Simulation summary

aqueous-phase Si–O bond scission by F⁻ in the SiF3-OGe(OH)3 model cluster for the oxide of SiGe, microsolvated by 3 extra waters, 1 mol/L etchant, associative route | r²SCAN-D4/SMD//B3LYP-D4 (remark: this method missed its lab check) | Gibbs energy barrier at 25 °C (largest rise from the reactants or any minimum reached first): 29.0 kJ/mol | log10 of the Eyring rate per bond in s⁻¹ (25 °C, 1 mol/L of etchant): 7.7
HCl-induced Si–H bond breaking in the silicon model cluster Si(SiH3)3–H in water, 3 more waters included explicitly, 1 mol dm⁻³ etchant with its components already associated, proceeds directly with no adduct | PBE0-D3(BJ)/SMD//B3LYP-D4 (remark: this method missed its lab check) | Gibbs energy barrier at 25 °C (largest rise from the reactants or any minimum reached first): 97.3 kJ/mol | log10 of the Eyring rate per bond in s⁻¹ (25 °C, 1 mol/L of preassociated etchant): -4.3